Simulation summary

1. bare Mo(110), reaction MoCl5 → MoCl4* + Cl* at a full inhibitor layer of (dimethylamino)dimethyl(octyl)silane (bound by SiMe2(nOct)(NMe2) → SiC12H28N* + ½ H2; 2.6 per nm²), 1.54 nm² cell: optB88-vdW//r2SCAN+rVV10 (remark: not checked against measurements; from a constrained structure, not a true saddle) ΔETS (vs. separated reactants) -0.71 eV
2. wz-CoO(0001) with 5.7 bridging OH nm⁻², as a model of the native oxide on cobalt, reaction C4H12NOSi* + H* → C4H13NOSi at a full inhibitor layer of bis(dimethylamino)dimethylsilane (bound by SiMe2(NMe2)2 + H* → SiC4H12N* + C2H7N; 2.8 per nm²), 1.40 nm² cell: HSE06-D3(BJ)//r2SCAN+rVV10 (remark: r2SCAN+rVV10 missed its lab check on layers' densities and losses; the saddle may be that of another motion) reaction barrier 2.14 eV
3. O-covered TiN(111) (1 ML O in the sites the next N layer would occupy), 1/3 of the O carrying H, reaction O-H* + Ru(cymene)(chd) → O-Ru(cymene)(chd·H)* (Ru(cymene)(chd) = (1,3-cyclohexadiene)(p-cymene)ruthenium), 0.93 nm² cell, gas at 10 Pa: transition-state theory on rev-vdW-DF2//r2SCAN+rVV10 (remark: this method missed its lab check on sticking probabilities; a higher saddle may lie on the way; crowded by its periodic images) Arrhenius activation energy of the reaction from the adsorbed state at 250 °C 1.18 eV, log10 of the first-order rate constant for reaction of the adsorbed species, in s⁻¹, at 250 °C 1.7, log10(k_rev/s⁻¹) at 250 °C 8.9, log10 of the forward turnover frequency in s⁻¹ at 250 °C, neglecting the reverse reaction -2.3
4. methylated amorphous SiO₂ as a model for SiOCH, with 2.8 Si–CH₃ nm⁻² and 1.4 OH nm⁻², reaction O-[C3H9Si]* + Cu(hfac)2 → O-Cu(hfac)* + [C3H9Si]hfac (Cu(hfac)2 = bis(hexafluoroacetylacetonato)copper) at a full inhibitor layer of (dimethylamino)trimethylsilane (bound by SiMe3(NMe2) + H* → SiC3H9* + C2H7N; 0.7 per nm²), 1.45 nm² cell: HSE06-D3(BJ)//r2SCAN+rVV10 (remark: not checked against measurements; one patch of a glass that a learned potential made; the slab may have a lower form) E(adsorbed products) − E(separated reactants) 0.32 eV, reaction energy from the separated reactants to the separated products 1.32 eV
5. amorphous Si₂N₂O with surface coverages of 1.7 nm⁻² for NH₂, 3.4 nm⁻² for OH and 3.4 nm⁻² for NH, reaction N-H* + Ru(EtCp)2 → N-Ru(EtCp)* + EtCpH (Ru(EtCp)2 = bis(ethylcyclopentadienyl)ruthenium) at a full inhibitor layer of (dimethylamino)trimethylsilane (bound by SiMe3(NMe2) + H* → SiC3H9* + C2H7N; 2.5 per nm²), 1.18 nm² cell, gas at 10 Pa: transition-state theory on r2SCAN+rVV10 (remark: not checked against measurements; a higher saddle may lie on the way; from a constrained structure, not a true saddle; its edge-sharing tetrahedra may be unusually reactive; one patch of a glass that a learned potential made; the slab has a lower form; with estimated vibrations) Arrhenius activation energy of the reaction from the adsorbed state at 250 °C 3.37 eV, base-10 logarithm of the Arrhenius A factor for reaction from the adsorbed precursor state in s⁻¹ at 250 °C 12.8, log10 of the first-order rate constant for reaction of the adsorbed species, in s⁻¹, at 250 °C -19.7, log10(k_rev/s⁻¹) at 250 °C 10.0, log10 of the reaction probability per impingement at T = 250 °C -32.5
6. clean Rh(111) surface, reaction MoO2Cl2 → MoO2Cl* + Cl* at a full inhibitor layer of (dimethylamino)trimethylsilane (bound by SiMe3(NMe2) → SiC5H14N* + ½ H2; 2.0 per nm²), less one molecule per cell,, 0.99 nm² cell, gas at 10 Pa: transition-state theory on rev-vdW-DF2//r2SCAN+rVV10 (remark: not checked against measurements; an upper limit; its electronic state is in doubt; r2SCAN+rVV10's magnetism here may be an artefact; with estimated vibrations) log10 of the net rate per site in s⁻¹ at 250 °C, ignoring competing reactions 4.2, log10 of the net rate per site in s⁻¹ at 400 °C, ignoring competing reactions 4.1, log10 of the net rate per site in s⁻¹ at 550 °C, ignoring competing reactions 2.1
7. clean W(110) surface, reaction C4H11Si* → C4H9* + H2Si* at a full inhibitor layer of butylsilane (bound by SiH3(nBu) → SiC4H11* + ½ H2; 4.7 per nm²), 1.48 nm² cell: transition-state theory on rev-vdW-DF2//r2SCAN+rVV10 (remark: r2SCAN+rVV10 missed its lab check on layers' densities and losses; a higher saddle may lie on the way; with estimated vibrations) activation energy of the forward reaction from the local Arrhenius slope at 250 °C 2.01 eV, log10[k₊ (s⁻¹)] for the forward reaction at 250 °C -6.0, log10 of the forward turnover frequency in s⁻¹ at 250 °C, neglecting the reverse reaction -6.0
8. wurtzite-phase ZnO(0001) hydroxylated to a coverage of 5.6 bridge-bonded OH per nm², reaction C4H9S* → C4H8 + SH* at a full inhibitor layer of butanethiol (bound by BuSH + OH* → C4H9S* + H2O; 5.5 per nm²), 1.44 nm² cell: HSE06-D3(BJ)//r2SCAN+rVV10 (remark: r2SCAN+rVV10 missed its lab check on layers' densities and losses; the polar slab has an unscreened field) reaction barrier 2.94 eV, reaction energy with products adsorbed 1.03 eV, reaction energy including product desorption 1.44 eV, desorption energy of the gaseous by-product 0.41 eV
9. a-Si₃N₄ slab terminated by NH₂ (4.3 nm⁻²) and NH (4.3 nm⁻²), reaction [C8H17O3P]H* + HfCl4 → [C8H17O3P]HfCl3* + HCl at a full inhibitor layer of octylphosphonic acid (bound by OctPO3H2 + NH2* → PC8H18O3* + NH3; 4.3 per nm²), 1.16 nm² cell: optB88-vdW//r2SCAN+rVV10 (remark: not checked against measurements; a chelated product may be lower; its edge-sharing tetrahedra may be unusually reactive; one patch of a glass that a learned potential made; the slab has a lower form) reaction energy from the separated reactants to the separated products 0.70 eV
10. amorphous HfO2 with 6.7 OH per nm², reaction O-H* + HfCl4 → O-HfCl3* + HCl at a full inhibitor layer of 1,2,4-triazole (bound by triazole + OH* → C2H2N3* + H2O; 4.2 per nm²), less one molecule per cell,, 1.19 nm² cell: rev-vdW-DF2//r2SCAN+rVV10 (remark: not checked against measurements; one patch of a glass that a learned potential made; other bonds change too) reaction energy from the separated reactants to the separated products -0.41 eV
11. clean Ru(0001) surface, reaction CoCp2 → C10H9Co* + H* (by C-H scission; CoCp2 = bis(cyclopentadienyl)cobalt) at a full inhibitor layer of butanethiol (bound by BuSH → C4H9S* + ½ H2; 5.7 per nm²), 1.57 nm² cell, gas at 10 Pa: transition-state theory on optB88-vdW//r2SCAN+rVV10 (remark: not checked against measurements; a structure isn't fully relaxed; from a constrained structure, not a true saddle; the inhibitors move aside, over an unknown barrier; with estimated vibrations) Arrhenius activation energy of the reaction from the adsorbed state at 250 °C 5.11 eV, log10 of the first-order rate constant for reaction of the adsorbed species, in s⁻¹, at 250 °C -37.5, log10 of the reaction probability per impingement at T = 250 °C -47.9
12. bare W-terminated (0001) surface of WC, reaction HfCp(NMe2)3 → Hf(NMe2)3* + C5H5* (HfCp(NMe2)3 = (cyclopentadienyl)tris(dimethylamido)hafnium), 0.88 nm² cell: rev-vdW-DF2//r2SCAN+rVV10 (remark: not checked against measurements) reaction energy from the separated reactants to the adsorbed products, with the surface annealed -2.87 eV
13. Mo native oxide, modeled as a-MoO₃ with 4.1 OH/nm², reaction O-H* + HfCl4 → O-HfCl3* + HCl at a full inhibitor layer of bis(dimethylamino)dimethylsilane (bound by SiMe2(NMe2)2 + H* → SiC4H12N* + C2H7N; 2.0 per nm²), less one molecule per cell,, 1.46 nm² cell, gas at 10 Pa: transition-state theory on r2SCAN+rVV10 (remark: not checked against measurements; an unconfirmed saddle; one patch of a glass that a learned potential made; with estimated vibrations) log10 of the net rate per site in s⁻¹ at 150 °C, ignoring competing reactions 4.2, log10 of the net rate per site in s⁻¹ at 250 °C, ignoring competing reactions 4.1, log10 of the net rate per site in s⁻¹ at 350 °C, ignoring competing reactions 4.0
14. clean Co(0001) surface, bis(ethylcyclopentadienyl)ruthenium adsorbed on a full inhibitor layer of butylphosphonic acid (bound by BuPO3H2 → PC4H10O3* + ½ H2; 5.4 per nm²), less one molecule per cell,, 1.47 nm² cell: r2SCAN+rVV10 (remark: not checked against measurements) adsorption energy of the intact molecule, negative when bound -0.60 eV
15. Si0.5Ge0.5(100)-(2×1), with one Cl on each dimer atom, GeCl4 adsorbed, 1.22 nm² cell, gas at 10 Pa: transition-state theory on rev-vdW-DF2//r2SCAN+rVV10 (remark: not checked against measurements; one random arrangement of the alloy) log10 of the equilibrium fractional coverage of the molecular (non-dissociated) precursor state at 250 °C, ignoring its reactions -10.0
16. hydroxylated rutile SnO2(110), with 4.7 terminal OH and 4.7 bridging OH per nm², reaction O-[C3H9Si]* + HfCl4 → O-HfCl3* + [C3H9Si]Cl at a full inhibitor layer of (dimethylamino)trimethylsilane (bound by SiMe3(NMe2) + H* → SiC3H9* + C2H7N; 2.3 per nm²), less one molecule per cell,, 1.29 nm² cell: optB88-vdW//r2SCAN+rVV10 (remark: not checked against measurements; sensitive to the slab's thickness) E(adsorbed products) − E(separated reactants) -0.78 eV, reaction energy from the separated reactants to the separated products -0.35 eV
17. hydroxylated monoclinic ZrO2(-111), with 4.5 bridging OH per nm², carrying the product of Ru(dmbd)(CO)3 → Ru(dmbd)(CO)2* + CO, reaction Ru(dmbd)(CO)2* + H2 → RuH(CO)2(dmbd·H)*, 1.33 nm² cell: optB88-vdW//r2SCAN+rVV10 (remark: not checked against measurements) E(adsorbed products) − E(separated reactants) 0.50 eV
18. Cu2O(100) with 5.6 bridging OH per nm² (a model of copper's native oxide), HfCl4 adsorbed on a full inhibitor layer of 3-hexyne (bound by hexyne + H* → C6H11*; 2.8 per nm²), 1.43 nm² cell: transition-state theory on optB88-vdW//r2SCAN+rVV10 (remark: not checked against measurements; it binds more strongly between the inhibitors; with estimated vibrations) Arrhenius activation energy for molecular desorption (250 °C) 1.08 eV, 150 °C rate constant for desorption as the intact molecule, as log10(k/s⁻¹) 5.3, 250 °C rate constant for desorption as the intact molecule, as log10(k/s⁻¹) 7.8, 350 °C rate constant for desorption as the intact molecule, as log10(k/s⁻¹) 9.4
19. OH-terminated amorphous InGaZnO₄ (6.9 OH nm⁻²), reaction O-H* + MoF6 → O-MoF5* + HF (with that O pulled off the surface in the product's settled form), 1.16 nm² cell, gas at 10 Pa: transition-state theory on HSE06-D3(BJ)//r2SCAN+rVV10 (remark: r2SCAN+rVV10 missed its lab check on sticking probabilities; a lower, reacted state exists; includes a rearrangement of the surface; one patch of a glass that a learned potential made; other bonds change too; the slab has a lower form; with estimated vibrations) Arrhenius activation energy of the reaction from the adsorbed state at 250 °C 0.88 eV, log10 of the first-order rate constant for reaction of the adsorbed species, in s⁻¹, at 250 °C 5.0
20. amorphous Al2O3 with 7.2 F per nm², reaction F* + HfCl4 → Cl* + HfFCl3 at a full inhibitor layer of aniline (bound by aniline → aniline*; 0.9 per nm²), 1.11 nm² cell: ωB97M-V//r2SCAN+rVV10 (remark: not checked against measurements; one patch of a glass that a learned potential made; the slab has a lower form) ΔETS (vs. separated reactants) -1.31 eV, Ea from the adsorbed state 0.24 eV, transition-state energy difference between the inhibited and uninhibited surfaces (inhibited − uninhibited, each at its best site) -0.52 eV, reaction energy from the separated reactants to the separated products -0.03 eV
21. clean Cu(111) surface, tricarbonyl(trimethylenemethane)ruthenium adsorbed on a full inhibitor layer of imidazole (bound by imidazole → C3H3N2* + ½ H2; 6.1 per nm²), less one molecule per cell,, 1.48 nm² cell, gas at 10 Pa: transition-state theory on rev-vdW-DF2//r2SCAN+rVV10 (remark: not checked against measurements; with estimated vibrations) log10 of the equilibrium fractional coverage of the molecular (non-dissociated) precursor state at 250 °C, ignoring its reactions -9.9
22. hydroxyl-covered hexagonal La₂O₃(0001) (OH coverage 10.0 nm⁻²), reaction C6H6N* + H* → aniline at a full inhibitor layer of aniline (bound by aniline + OH* → C6H6N* + H2O; 3.3 per nm²), 1.20 nm² cell: transition-state theory on HSE06-D3(BJ)//r2SCAN+rVV10 (remark: r2SCAN+rVV10 missed its lab check on layers' densities and losses; the slab has a lower form; the surface has many forms, and lower ones may exist) activation energy of the forward reaction from the local Arrhenius slope at 250 °C 0.78 eV, log10[k₊ (s⁻¹)] for the forward reaction at 250 °C 5.8, log10(k_rev/s⁻¹) at 250 °C 10.6